Hf(NH)Cl4* → Hf(NH)Cl3* + Cl* on Hf/N-terminated HfN(100)
functional: RPBE//rev-vdW-DF2
remark: the program warned about an electronic state; the barrier may be too low, as DFT didn't follow the whole path
intrinsic activation energy of the surface step, from the adsorbed reactant: 0.51 eV